First-principles data

We ran HSE06 ΔSCF on r²SCAN geometries on a Ga atom (neighbours O at 1.87, 1.89, 1.90, 1.91 and 2.34 Å; nearest metal Ga at 2.86 Å) in amorphous In-Ga mixed oxide with a molar In-to-Ga ratio of 1:2 (no defects, quench #5) (remark: not checked against measurements; a learned potential made the glass) and found that its gallium 2p core-level binding energy minus its mean value in the film without defects is 0.12 eV.
We ran HSE06 ΔSCF on r²SCAN geometries on a Ga atom (neighbours O at 1.83, 1.83 and 1.86 Å; H at 1.63 Å; nearest metal Zn at 3.07 Å; 1.63 Å from the defect) at interstitial H (charge -1; as H on metal; nearest metals Ga at 1.6 Å, Zn at 1.8 Å, Ga at 3.0 Å, Ga at 3.1 Å and Ga at 3.2 Å) in amorphous Ga-Zn mixed oxide with a molar Ga-to-Zn ratio of 2:1 (remark: not checked against measurements; a learned potential made the glass; usually not the lowest form at this charge; includes a lasting rearrangement of the glass; without the cell's charged background, about 0.2 eV higher per unit of positive charge) and found that its gallium 2p core-level binding energy minus its mean value in the film without defects is 0.05 eV.
We ran HSE06 ΔSCF on r²SCAN geometries on a Ga atom (with a share of the trapped electrons; neighbours O at 1.84, 1.94 and 2.02 Å; nearest metal In at 2.79 Å; 4.09 Å from the defect) at an O vacancy holding one H (charge -1; as H on metal; the missing O was bonded to 1 In and 2 Ga; nearest metals Ga at 1.7 Å, In at 2.0 Å, Ga at 3.0 Å, Ga at 3.5 Å and Ga at 3.5 Å) in amorphous In-Ga mixed oxide with a molar In-to-Ga ratio of 1:1 (remark: not checked against measurements; a learned potential made the glass; it may ionize in a larger cell; metals trap two of the electrons, and in HSE06 such forms are almost never as stable as charge +1; includes a lasting rearrangement of the glass; without the cell's charged background, about 0.2 eV higher per unit of positive charge) and found that its gallium 2p core-level binding energy minus its mean value in the film without defects is -0.86 eV.
We ran HSE06 ΔSCF on r²SCAN geometries on the Ga_Hf–C_O pair in HZO (space group #7) (polar orthorhombic phase, Hf and Zr in alternate (001) planes, charge -3, on the O site with 2 Hf at 2.12 to 2.24 Å and 2 Zr at 2.15 to 2.26 Å, atom: Ga with 1 C at 1.94 Å and 4 O at 1.94 to 2.44 Å, part of the defect) (remark: such values missed their lab check, which had only other elements) and found that its Ga 2p BE shift referenced to the gallium-on-hafnium defect with charge -1 is -1.13 eV.
When a Ga atom (with a share of the trapped electrons; neighbours O at 1.89, 1.89 and 1.95 Å; nearest metal In at 2.88 Å; 1.5 Å from the defect) at an O vacancy (charge 0; the missing O was bonded to 3 In and 1 Ga; nearest metals Ga at 1.5 Å, In at 2.2 Å, In at 2.2 Å, In at 2.8 Å and In at 3.6 Å) in amorphous phase of In-Ga-Zn-O with 10:1:1 cation stoichiometry is calculated with HSE06 ΔSCF on r²SCAN geometries (remark: not checked against measurements; a learned potential made the glass; the structure isn't a minimum in HSE06; includes a lasting rearrangement of the glass), the gallium 2p core-level binding energy minus its mean value in the film without defects is -0.51 eV.
When a Ga atom (bonded to 4 O at 1.80 to 1.90 Å; 2.4 Å from the defect's centre; 6.8 Å into the amorphous InGaZnO4 from the interface) at an O vacancy with added 2 H (charge +4; 5.5 Å into the amorphous InGaZnO4 from the interface) in a stack of non-crystalline HfO2 layer over a non-crystalline InGaZnO4 underlayer is calculated with r²SCAN ΔSCF on HSE06 geometries (remark: atoms' shifts narrowly missed their lab check; one small model of the interface; includes a wider rearrangement of the stack; atoms move off their sites; the passivant doesn't stay bonded at the defect), the Ga 2p core-electron binding energy shift (ΔCEBE), zeroed at the interior average of the amorphous InGaZnO4 film without the defect is 0.84 eV.
When the V_P–V_Ga pair in gallium phosphide (charge -2, atom: Ga with 3 P at 2.41 to 2.49 Å and 1 Ga at 2.96 Å, 2.0 Å from the defect) is calculated with HSE06 ΔSCF on r²SCAN geometries (remark: such values missed their lab check, which had only other elements; one k-point can split like atoms by about 0.3 eV), the Ga 2p core-level binding energy shift from the defect-free crystal is -0.62 eV.
We ran LAK ΔSCF on r²SCAN geometries on a Ga atom (neighbours O at 1.79, 1.82 and 1.86 Å; H at 1.68 Å; nearest metal Zn at 3.17 Å; 1.68 Å from the defect) at an O vacancy holding one H (charge +1; as H on metal; the missing O was bonded to 1 Ga and 2 Zn; nearest metals Ga at 1.8 Å, Zn at 1.9 Å, Zn at 2.4 Å, Zn at 3.3 Å and Zn at 3.4 Å) in amorphous Ga-Zn oxide (Ga:Zn = 1:2) (remark: not checked against measurements; a learned potential made the glass; without the cell's charged background, about 0.2 eV higher per unit of positive charge) and found that its gallium 2p core-level binding energy minus its mean value in the film without defects is -0.14 eV.
We ran r²SCAN ΔSCF on HSE06 geometries on a Ga atom (bonded to 3 N at 1.97 to 2.00 Å and 1 Ga at 2.66 Å; 1.8 Å from the defect's centre; 3.6 Å into the GaN from the interface at the Ga face (0001) of GaN) at an N vacancy (charge -1; 3.9 Å into the GaN from the interface at the Ga face (0001) of GaN) in a stack of SiO2 on the polar faces of GaN (remark: atoms' shifts narrowly missed their lab check; one small model of the interface) and found that its Ga 2p binding energy shift referenced to the average in the interior of defect-free GaN is -0.84 eV.
When a Ga atom (neighbours O at 1.82, 1.84, 1.84 and 1.85 Å; nearest metal Zn at 3.05 Å) in amorphous Ga-Zn mixed oxide with a molar Ga-to-Zn ratio of 1:5 (no defects, quench #3) is calculated with r²SCAN ΔSCF (remark: not checked against measurements; a learned potential made the glass), the gallium 2p core-level binding energy minus its mean value in the film without defects is 0.21 eV.
When a Ga atom (neighbours O at 1.81, 1.83 and 1.86 Å; H at 1.61 Å; nearest metal Ga at 2.82 Å; 1.61 Å from the defect) at an O vacancy holding two H (charge 0; as two H on metals; the missing O was bonded to 2 Ga and 1 Zn; nearest metals Zn at 1.7 Å, Ga at 1.9 Å, Ga at 2.1 Å, Ga at 3.1 Å and Zn at 3.3 Å) in amorphous phase of In-Ga-Zn-O with 1:2:1 cation stoichiometry is calculated with r²SCAN ΔSCF (remark: not checked against measurements; a learned potential made the glass), the gallium 2p core-level binding energy minus its mean value in the film without defects is -0.10 eV.
When a Ga atom (neighbours O at 1.85, 1.86 and 1.93 Å; H at 1.58 Å; nearest metal In at 3.05 Å; 1.58 Å from the defect) at an O vacancy holding one H (charge +1; as H on metal; the missing O was bonded to 2 In and 1 Ga; nearest metals Ga at 1.8 Å, In at 2.5 Å, In at 2.5 Å, Zn at 3.2 Å and In at 3.6 Å) in amorphous phase of In-Ga-Zn-O with 5:1:6 cation stoichiometry is calculated with HSE06 ΔSCF on r²SCAN geometries (remark: not checked against measurements; a learned potential made the glass; without the cell's charged background, about 0.2 eV higher per unit of positive charge), the gallium 2p core-level binding energy minus its mean value in the film without defects is 0.11 eV.
We ran LAK ΔSCF on r²SCAN geometries on a Ga atom (neighbours O at 1.82, 1.93, 2.00 and 2.15 Å; H at 1.62 Å; nearest metal In at 2.92 Å; 1.62 Å from the defect) at an O vacancy holding one H (charge +1; as H on metal; the missing O was bonded to 2 In, 1 Ga and 1 Zn; nearest metals Ga at 1.8 Å, Zn at 2.1 Å, In at 2.2 Å, In at 2.5 Å and In at 3.4 Å) in amorphous phase of In-Ga-Zn-O with 3:2:1 cation stoichiometry (remark: not checked against measurements; a learned potential made the glass; without the cell's charged background, about 0.2 eV higher per unit of positive charge) and found that its gallium 2p core-level binding energy minus its mean value in the film without defects is 0.10 eV.
We ran LAK ΔSCF on r²SCAN geometries on a Ga atom (neighbours O at 1.82, 1.83, 1.84 and 1.98 Å; nearest metal Ga at 2.78 Å; 1.79 Å from the defect) at an O vacancy (charge +2; the missing O was bonded to 1 In and 2 Ga; nearest metals Ga at 1.8 Å, In at 2.4 Å, Ga at 2.7 Å, Ga at 3.2 Å and In at 3.6 Å) in amorphous phase of In-Ga-Zn-O with 1:1:2 cation stoichiometry (remark: not checked against measurements; a learned potential made the glass; without the cell's charged background, about 0.2 eV higher per unit of positive charge) and found that its gallium 2p core-level binding energy minus its mean value in the film without defects is 0.62 eV.
When the nearest metal to an H on metal at interstitial H (charge -1) in amorphous Ga-Zn oxide (Ga:Zn = 5:1) is calculated with LAK ΔSCF on r²SCAN geometries (remark: not checked against measurements; a learned potential made the glass; without the cell's charged background, about 0.2 eV higher per unit of positive charge; some sites include a lasting rearrangement of the glass; most sites probably have a lower form), the mean Ga 2p core-level binding-energy shift over 26 Ga sites (relative to the Ga mean in the defect-free film) is -0.22 eV, the lowest Ga 2p chemical shift from the mean gallium binding energy in the defect-free film (26 sites where the atom is gallium) is -0.76 eV, the ΔBE(Ga 2p) relative to the Ga mean in the defect-free film (max of 26 Ga sites) is 0.29 eV, the ΔEB(Ga 2p) averaged over the 11 sites with a first coordination shell of 3 O and 1 H, measured from the mean Ga value in the film without defects is -0.03 eV, the ΔEB(Ga 2p) averaged over the 13 sites with a first coordination shell of 4 O and 1 H, measured from the mean Ga value in the film without defects is -0.34 eV and the mean Zn 2p core-level binding-energy shift over 6 Zn sites (relative to the Zn mean in the defect-free film) is 0.01 eV.
We ran LAK ΔSCF on r²SCAN geometries on a Ga atom (with a share of the trapped electrons; neighbours O at 1.86, 1.90 and 1.99 Å; nearest metal Ga at 2.41 Å; 3.02 Å from the defect) at interstitial H (charge -1; as a hydroxyl; nearest metals Ga at 2.6 Å, Ga at 2.7 Å, Ga at 2.8 Å, Ga at 2.9 Å and Ga at 3.0 Å) in amorphous In-Ga mixed oxide with a molar In-to-Ga ratio of 1:5 (remark: not checked against measurements; a learned potential made the glass; metals trap two of the electrons, and in HSE06 such forms are almost never as stable as charge +1; includes a lasting rearrangement of the glass; without the cell's charged background, about 0.2 eV higher per unit of positive charge) and found that its gallium 2p core-level binding energy minus its mean value in the film without defects is -0.55 eV.
We ran LAK ΔSCF on r²SCAN geometries on a Ga atom (with a share of the trapped electrons; neighbours O at 1.83, 1.90 and 1.91 Å; nearest metal Ga at 2.43 Å; 1.72 Å from the defect) at an O vacancy (charge 0; the missing O was bonded to 2 Ga and 1 Zn; nearest metals Ga at 1.2 Å, Ga at 1.7 Å, Zn at 2.7 Å, Ga at 3.1 Å and Zn at 3.3 Å) in amorphous Ga-Zn oxide (Ga:Zn = 1:1) (remark: not checked against measurements; a learned potential made the glass) and found that its gallium 2p core-level binding energy minus its mean value in the film without defects is -0.33 eV.
When a Ga atom (bonded to 3 N at 1.92 to 2.01 Å and 1 O at 2.06 Å; 1.6 Å from the defect's centre; 0.7 Å into the Al0.25Ga0.75N from the interface at the metal face (0001) of Al0.25Ga0.75N) at a Ga dangling bond (backed by three N) with added F (charge 0; at the interface at the metal face (0001) of Al0.25Ga0.75N) in a stack of Al0.25Ga0.75N capped with SiO2 on its polar surfaces is calculated with HSE06 ΔSCF (remark: atoms' shifts narrowly missed their lab check; one small model of the interface; the passivant doesn't stay bonded at the defect; the defect has rebonded away from its first site), the Ga 2p binding energy shift referenced to the average in the interior of defect-free Al0.25Ga0.75N is 0.73 eV.
We ran LAK ΔSCF on r²SCAN geometries on a Ga atom (neighbours O at 1.80, 1.83, 1.84 and 1.96 Å; nearest metal In at 3.06 Å; 2.61 Å from the defect) at an O vacancy (charge +2; the missing O was bonded to 2 In and 1 Ga; nearest metals In at 2.5 Å, Ga at 2.6 Å, In at 2.6 Å, In at 3.2 Å and In at 3.5 Å) in amorphous phase of In-Ga-Zn-O with 4:1:1 cation stoichiometry (remark: not checked against measurements; a learned potential made the glass; without the cell's charged background, about 0.2 eV higher per unit of positive charge) and found that its gallium 2p core-level binding energy minus its mean value in the film without defects is 0.35 eV.
We ran r²SCAN ΔSCF on HSE06 geometries on a Ga atom (bonded to 5 O at 1.95 to 2.23 Å and 1 Ga at 2.61 Å; 1.9 Å from the defect's centre; 2.1 Å into the β-Ga2O3 from the interface) at an O vacancy (charge 0; 0.8 Å into the β-Ga2O3 from the interface) in a stack of a-Al2O3/β-Ga2O3(-201) (remark: atoms' shifts narrowly missed their lab check; one small model of the interface; the glass has partly ordered) and found that its Ga 2p CLS vs. the mean Ga 2p line in pristine β-Ga2O3 is -0.31 eV.
We ran LAK ΔSCF on r²SCAN geometries on a Ga atom (neighbours O at 1.83, 1.85 and 1.86 Å; H at 1.57 Å; nearest metal Zn at 3.01 Å; 1.57 Å from the defect) at an O vacancy with one H 3.1 Å away (charge -1; as H on metal; the missing O was bonded to 3 Ga; the metals nearest to the vacant site are Ga at 1.6 Å, Ga at 2.3 Å, Ga at 2.6 Å, Ga at 3.0 Å and Zn at 3.2 Å) in amorphous phase of In-Ga-Zn-O with 1:4:1 cation stoichiometry (remark: not checked against measurements; a learned potential made the glass; it may ionize in a larger cell; metals trap two of the electrons, and in HSE06 such forms are almost never as stable as charge +1; includes a lasting rearrangement of the glass; without the cell's charged background, about 0.2 eV higher per unit of positive charge) and found that its gallium 2p core-level binding energy minus its mean value in the film without defects is -0.36 eV.
When a random atom in amorphous phase of In-Ga-Zn-O with 2:3:1 cation stoichiometry (defect-free) is calculated with HSE06 ΔSCF on r²SCAN geometries (remark: not checked against measurements; a learned potential made the glass), the site-averaged Ga 2p CLS (16 sites, site BE minus mean Ga BE in the defect-free film) is 0.09 eV, the minimum ΔEB(Ga 2p) over 16 sites, referenced to the mean for Ga in the defect-free film is -0.47 eV, the Ga 2p BE shift vs. the defect-free film's Ga mean (highest of 16 sites) is 0.52 eV, the Ga 2p ΔBE spread (1σ over 16 sites) is 0.28 eV, the Ga 2p ⟨ΔEb⟩ over the 12 sites with bonds to 4 O (zero at the mean Ga binding energy of the film without defects) is 0.07 eV and the Ga 2p ⟨ΔEb⟩ over the 4 sites with bonds to 5 O (zero at the mean Ga binding energy of the film without defects) is 0.15 eV.
We ran HSE06 ΔSCF on r²SCAN geometries on a Ga atom (with a share of the trapped electrons; neighbours O at 1.90, 1.93 and 1.96 Å; nearest metal Ga at 2.43 Å; 1.86 Å from the defect) at an O vacancy holding one H (charge -1; as H on metal; the missing O was bonded to 3 Ga; nearest metals Ga at 1.9 Å, Ga at 1.9 Å, Ga at 2.0 Å, Ga at 2.6 Å and Ga at 3.2 Å) in amorphous form of Ga2O3 (remark: not checked against measurements; a learned potential made the glass; metals trap two of the electrons; without the cell's charged background, about 0.2 eV higher per unit of positive charge) and found that its gallium 2p core-level binding energy minus its mean value in the film without defects is -0.48 eV.
We ran PBEsol ΔSCF on r²SCAN geometries on the Li_i–As_N pair in gallium nitride (charge +1, atom: Ga with 3 N at 1.89 to 1.99 Å, 1 As at 2.28 Å and 1 Li at 2.36 Å, 2.3 Å from the defect) (remark: such values missed their lab check, which had only other elements) and found that its Ga 2p core-level binding energy shift from the defect-free crystal is 0.50 eV.